First-principles data

1. ordered Ba₀.₅Sr₀.₅La in P4mm: r2SCAN resistivity × MFP, worst axis 62.6 ×10⁻¹⁶ Ω m², current spin polarization 42 %
2. K₃CuGe₄ (potassium copper germanide) in Pmmn: r2SCAN calculated energy band gap 1.1 eV
3. Pd₆Pt₅Sn intermetallic in Cmmm: r2SCAN occupation n_5p per Sn atom 2.5, centre of gravity of the occupied Sn 5p states with respect to the Fermi energy -4.60 eV
4. KC₆O₃NH₂Cl₂ in P1̄: r2SCAN+rVV10 minimum C–H interatomic distance 1.08 Å, minimum O–N interatomic distance 1.24 Å, minimum C–O interatomic distance 1.26 Å, C–C nearest-neighbor distance 1.37 Å, minimum C–Cl interatomic distance 1.73 Å, minimum K–O interatomic distance 2.66 Å
5. Ag₂RhF₆ (silver rhodium fluoride) in P4₂/mnm: r2SCAN average Ag Bader charge 0.97 e, average Rh Bader charge 1.86 e, average F Bader charge -0.63 e
6. CuCdCr₄O₈ (copper cadmium chromium oxide) in I4̄m2: r2SCAN+U principal component of the electric field gradient at the copper site -21.9 ×10²¹ V/m², (Vxx − Vyy)/Vzz at the Cu site 0.00, Cu NQCC (absolute value) 116 MHz, max. NQR freq. (Cu) 58.2 MHz, principal component of the electric field gradient at the cadmium site 4.21 ×10²¹ V/m², (Vxx − Vyy)/Vzz at the Cd site 0.00
7. ZrPt₉Zn₂ intermetallic in P4/mmm: r2SCAN bulk modulus 236 GPa
8. CuCr2Te4 in Fd-3m: r2SCAN+rVV10 bare plasma frequency ωpl 2.58 eV, rms Fermi velocity ⟨v_F²⟩^(1/2) 4.33 ×10⁵ m/s, ρλ 35.3 ×10⁻¹⁶ Ω m², current spin polarization 0.0 %